ωB97X-D3(BJ) predicts that the oxidative addition MoI4(g) + CH3OH(g) → MoH(CH3O)I4(g) has a Hirshfeld charge of Mo in the first reactant of 0.34 e, a length of the reacting O–H bond in the second reactant of 0.96 Å, a Mayer bond order of the second reactant's reacting oxygen–hydrogen bond of 0.98 and a Hirshfeld atomic charge q(O) in the second reactant of -0.26 e.